First-principles data

With rev-vdW-DF2, we obtain for the CH3CH(CH2)OH adsorbate on Ir(111) a shortest bond from adsorbate C to surface Ir of 2.12 Å, a shortest bond from adsorbate O to surface Ir of 2.20 Å, a C-C bond length within the adsorbate of 1.52 Å and a C-O bond length within the adsorbate of 1.48 Å.
Calculations on CHNH2 adsorbed on Al/Ir-terminated IrAl(110) with rev-vdW-DF2 yield a shortest bond from adsorbate C to surface Ir of 1.97 Å, a C-H bond length within the adsorbate of 1.10 Å, a C-N bond length within the adsorbate of 1.33 Å and a longest N-H bond length within the adsorbate of 1.03 Å.